Task: estimate the r2SCAN+rVV10 result for Ba2Mg3As2Te2 [P2/m, No. 10].
Answer: density 4.36 g/cm^3, E_hull (compound itself excluded from the hull) 101 meV atom⁻¹ and E_coh per atom 3.60 eV atom⁻¹